First-principles data

formula	space group	case	theory	remark	result
Na2 O4 Sc1 Ti1	P2/m, No. 10	in the Na₂ScCrO₄ lattice	DFT-PBEsol	-	density of states within about 0.2 eV of the Fermi level 0.377 states/eV per atom; spin polarisation near the Fermi level 55.26 %; largest spin moment on one atom 0.642 μB
C1 N1 Ti1 W1	R3m, No. 160	-	DFT-PBEsol	-	density of states within about 0.2 eV of the Fermi level 0.334 states/eV per atom; mean Fermi velocity 6.307 10⁵ m/s
Pd2CuIn	P4/mmm	-	r2SCAN+rVV10	-	density of states within about 0.2 eV of the Fermi level 0.204 states/eV per atom; mean Fermi velocity 6.439 10⁵ m/s
Al2 B2 Bi1 In1 Sb4	Imm2, No. 44	-	MS-PBEl	-	density of states within about 0.2 eV of the Fermi level 0.079 states/eV per atom
ZrNb2Mn	P4/mmm	-	DFT-r2SCAN	-	density of states within about 0.2 eV of the Fermi level 0.909 states/eV per atom; mean Fermi velocity 3.686 10⁵ m/s
Ag2 Co3 Rh1	Amm2, No. 38	-	BEEF-vdW	-	density of states within about 0.2 eV of the Fermi level 1.079 states/eV per atom; spin polarisation near the Fermi level -73.10 %; largest spin moment on one atom 1.844 μB
CoPdSe3	R3c	-	TM	-	density of states within about 0.2 eV of the Fermi level 0.665 states/eV per atom
Fe1 Mn1 Ni4 Pt2	Pmm2, No. 25	ε_biax = -0.8% in the (001) plane	BEEF-vdW	-	density of states within about 0.2 eV of the Fermi level 0.748 states/eV per atom; spin polarisation near the Fermi level -31.68 %; largest spin moment on one atom 3.437 μB
Cl6 Li1 Ti1 Tl2	P3̄m1, No. 164	-	DFT-PBEsol	-	density of states within about 0.2 eV of the Fermi level 0.603 states/eV per atom; spin polarisation near the Fermi level 100 %; largest spin moment on one atom 0.809 μB
Al4 Ir1 Rh3	P4/mmm, No. 123	-	DFT-r2SCAN	-	density of states within about 0.2 eV of the Fermi level 0.265 states/eV per atom; shear modulus (Hill average) 115.8 GPa; Young's modulus (Hill average) 296.2 GPa; elastic constant C11 362.9 GPa; elastic constant C12 152.8 GPa; elastic constant C13 155.4 GPa
Al1 B1 Sb2	R3m, No. 160	-	DFT-PBEsol	-	density of states within about 0.2 eV of the Fermi level 0.072 states/eV per atom
Ag3 Co1 Sc4	P4/mmm, No. 123	uniaxial strain ∥ [001]: +1.2%	DFT-r2SCAN	-	density of states within about 0.2 eV of the Fermi level 0.676 states/eV per atom; spin polarisation near the Fermi level 4.49 %; largest spin moment on one atom 1.416 μB
C4 Si1 Sn5	R3m, No. 160	under an applied pressure of 8 GPa	DFT-r2SCAN	doubtful: the k-mesh, or the interpolation on it, may be too coarse	density of states within about 0.2 eV of the Fermi level 0.310 states/eV per atom
Mn6NiBi2	P-62m	-3% biaxial strain in the (10-10) plane	TM	-	density of states within about 0.2 eV of the Fermi level 0.460 states/eV per atom; largest spin moment on one atom 3.799 μB
Cu1 La2 Ni1 Si4	Amm2, No. 38	ε_biax = +1.2% in the (001) plane	DFT-PBEsol	-	density of states within about 0.2 eV of the Fermi level 0.291 states/eV per atom; energy relative to the unstrained cell 2.772 meV/atom; mean in-plane stress, positive in tension 2.059 GPa
Hf1 S3 Te1 V1	P3m1, No. 156	-	DFT (LDA)	-	density of states within about 0.2 eV of the Fermi level 0.453 states/eV per atom; spin polarisation near the Fermi level 67.84 %; largest spin moment on one atom 1.092 μB
Cu3 Ga1	Fm3̄m, No. 225	-	AM05	-	density of states within about 0.2 eV of the Fermi level 0.263 states/eV per atom; mean Fermi velocity 11.92 10⁵ m/s
Co5 Si3 U1	P4/mmm, No. 123	-	DFT-HSE06	-	density of states within about 0.2 eV of the Fermi level 0.454 states/eV per atom; spin polarisation near the Fermi level 2.45 %; largest spin moment on one atom 1.689 μB
Al4 Co1 Ni1 Rh2	P4mm, No. 99	-	DFT-PBEsol	-	density of states within about 0.2 eV of the Fermi level 0.428 states/eV per atom; spin polarisation near the Fermi level 9.78 %; largest spin moment on one atom 0.333 μB
Ag2 Ga2 La1	I4/mmm, No. 139	in the LaAg₂Si₂ lattice	SCAN+rVV10	-	density of states within about 0.2 eV of the Fermi level 0.561 states/eV per atom
Ga4 Mn1 Ni5	P4/mmm, No. 123	-	SOGGA	-	density of states within about 0.2 eV of the Fermi level 0.523 states/eV per atom; spin polarisation near the Fermi level -8.37 %; largest spin moment on one atom 3.376 μB
LaCu5	F-43m	on the lattice of LaAg5	DFT-r2SCAN	-	density of states within about 0.2 eV of the Fermi level 0.724 states/eV per atom
Fe3 Mn1 S4	P4̄2m, No. 111	in the MnFe₃Se₄ lattice	DFT-PBEsol	-	density of states within about 0.2 eV of the Fermi level 0.895 states/eV per atom; spin polarisation near the Fermi level -49.17 %; largest spin moment on one atom 2.139 μB
Ge2 Ir3 Si1 Ta3	P6̄2m, No. 189	-	WC	doubtful: the average over energy may be far from the value at the Fermi level itself, and can even change the other way	density of states within about 0.2 eV of the Fermi level 0.856 states/eV per atom
Bi5 In1 Sr2	I4/mmm, No. 139	-	DFT-r2SCAN	-	density of states within about 0.2 eV of the Fermi level 0.549 states/eV per atom
1T-PdSe₂	-	+2.4% [0001]/[11̄00] shear strain	r2SCAN+SOC	-	density of states within about 0.2 eV of the Fermi level 0.376 states/eV per atom; mean Fermi velocity 4.946 10⁵ m/s; energy relative to the unstrained cell 0.590 meV/atom; shear stress 0.382 GPa
Re1 Se3 Te1 V1	Pm, No. 6	-	rev-vdW-DF2	-	density of states within about 0.2 eV of the Fermi level 0.432 states/eV per atom
Cu2 Ge1 Sb2 Si1 Zr2	P4̄m2, No. 115	-	DFT (LDA)	-	density of states within about 0.2 eV of the Fermi level 0.224 states/eV per atom
Ir2 Si2 Sr1	I4/mmm, No. 139	uniaxial strain ∥ [100]: +1.5%	vdW-DF-C09	-	density of states within about 0.2 eV of the Fermi level 0.276 states/eV per atom; energy relative to the unstrained cell 2.688 meV/atom; uniaxial stress, positive in tension 3.320 GPa
hexagonal TaSi₂	-	under uniaxial strain of +2% in the [112̄0] direction, other dimensions fixed	DFT-HSE06	-	density of states within about 0.2 eV of the Fermi level 0.253 states/eV per atom
Au1 Cd5 Ga4	R3̄m, No. 166	-	DFT-r2SCAN	-	density of states within about 0.2 eV of the Fermi level 0.308 states/eV per atom
Ge1 Pd1 Ti1	P6̄2m, No. 189	uniaxial strain ∥ [0001]: +0.8%	DFT-HSE06	-	density of states within about 0.2 eV of the Fermi level 0.231 states/eV per atom; energy relative to the unstrained cell 0.423 meV/atom; uniaxial stress, positive in tension 0.967 GPa